First-principles data

Within band alignment in G0W0 (on r2SCAN's bands), Ca2O2F2 (0001) in P-3m1 (remark: the crystal distorts in a learned potential) is found to have a G₀W₀ ionisation potential (IP) of 7.92 eV and an E_vac − E_CBM (G0W0, most stable face) of 0.78 eV.
Within band alignment in G0W0 (on r2SCAN's bands), Ga4HgSb4Te (11-20) in R3m is found to have a G₀W₀ ionisation potential (IP) of 5.20 eV, a depth of the G0W0 quasiparticle conduction band edge below the vacuum level of 4.74 eV, a G0W0 driving force for photocatalytic hydrogen evolution at pH 7 of -0.72 eV, an OER overpotential χ(O₂) supplied by the G₀W₀ valence band edge at pH 7 of -0.05 eV and a limiting driving force for water splitting at pH 7 on the most stable surface (G0W0) of -0.72 eV.
Within band alignment in G0W0 (on r2SCAN's bands), the (001) surface of Ba2InO3F in P4/nmm is found to have a G₀W₀ ionisation potential (IP) of 4.70 eV and an E_vac − E_CBM (G0W0, most stable face) of 0.38 eV.
SrSb2F12 (001) in P-4m2 was studied in band alignment in G0W0 (on r2SCAN's bands), where its G₀W₀ ionisation potential (IP) equals 13.89 eV and its depth of the G0W0 quasiparticle conduction band edge below the vacuum level equals 3.41 eV.